Formula  Symmetry  Case  Method  Remark  Computed band gap [eV]
FePO  P21/c, no. 14  -  HSE06  doubtful  1.64
ordered Sn0.25Ge0.625Si0.125  R3m, no. 160  -  PBEsol  -  0.00
HfWGaC  P-3m1, no. 164  -  HSE06  -  0.00
ordered GeS0.5Te1.5  Cm, no. 8  fixed Si2STe3 cell  HSE06+D3(BJ)  doubtful: the gap is so narrow that the bands may be crossed or inverted  0.14
Ta4W  R-3m, no. 166  -  AM05  -  0.00
rhombohedral barium bismuth oxide  R-3, no. 148  +0.75% isotropic strain within the (11-20) plane  HSE06  doubtful: the cells may differ in a second way, such as a distortion that only some of them made, so their differences needn't come from the stated change  0.94
TaGe  Pnma  -  HISS  -  0.00
TiZrIn  I4mm  -  PBEsol+DMFT  -  0.00
ordered Cd0.5Zn0.5Se0.75Te0.25  Pm, no. 6  under +4.5% shear between [001] and [010]  HSE06  -  1.60
MoN2  P-6m2  at 16 GPa  vdW-DF-cx  -  1.11
ScNbB2  Amm2, no. 38  -  PBEsol  -  0.00
Co2Ga2Ge  P-3m1, no. 164  -  PBEsol+DMFT  -  0.00
LaGa6Al  P4/mmm, no. 123  -  PBEsol  -  0.00
LiMgLaPd2  I-4m2, no. 119  -  WC  -  0.00
ordered Ag2ZrSe1.5S1.5  Cm, no. 8  -  HSE06  -  1.51
CaMg2PAs  P3m1, no. 156  -  HSE06  -  2.02
ordered Ga0.75Al0.25P0.25As0.75  Pmm2, no. 25  -  MVS  -  1.97
AgCuAl  P-6m2, no. 187  -  HSE06  -  0.00
ordered Ba0.25Ca0.75Te  Pm-3m, no. 221  -  HSE06  -  2.33
ordered Ba0.125Sr0.875Si2  Pm, no. 6  -  MGGAC  -  0.97
Zr2MoAu  Fm-3m, no. 225  -  r2SCAN+D3(BJ)-ATM+SOC  -  0.00
Hf2BSe  R3m, no. 160  -  r²SCAN  -  0.00
Na2LiTaSSe3  Cm, no. 8  -  SG4  -  2.77
Ni2Co3Pd  P-6m2, no. 187  -1.5% isotropic strain within the (11-20) plane  r2SCAN+rVV10  -  0.00